## Sr2NiCuAl4 (space group Amm2)
r²SCAN results
width of hyperbolic range: 0.00 eV
mean interband ε2 from 800 to 2500 nm: 28

## BaCu(CO3)2 (space group P-1)
r²SCAN results
elastic constant (C45): -1.0 GPa
elastic constant (C46): -0.2 GPa
elastic constant (C56): 19.2 GPa

## NiCo(TeO3)2 (space group C2)
r2SCAN+U results
electrons per atom (filled shells, Te 5p): 1.9
band centre from the valence band top (filled shells, Te 5p): -4.66 eV
electrons per atom (filled shells, O 2p): 5.1
band centre from the valence band top (filled shells, O 2p): -3.30 eV

## Sr2TeCl2 (space group P-3m1)
r2SCAN+rVV10 results
electrons per atom (filled shells, Te 5s): 1.8
band centre from the valence band top (filled shells, Te 5s): -9.23 eV
electrons per atom (filled shells, Te 5p): 5.4
band centre from the valence band top (filled shells, Te 5p): -0.71 eV
electrons per atom (filled shells, Cl 3p): 5.8
band centre from the valence band top (filled shells, Cl 3p): -3.43 eV